a neutral Ne atom interacting with a neutral P atom in vacuum (lowest electronic state found, relative to the separated-atom limit) was studied in scalar-relativistic LDA (remark: not checked against measurements), where its interaction energy ΔE_int at 0.1 Å equals 11145.9 eV, its interaction energy ΔE_int at 0.125 Å equals 7824.2 eV, its interaction energy ΔE_int at 0.15 Å equals 5779.1 eV, its interaction energy ΔE_int at 0.2 Å equals 3435.8 eV, its interaction energy ΔE_int at 0.25 Å equals 2170.8 eV and its interaction energy ΔE_int at 0.3 Å equals 1435.4 eV.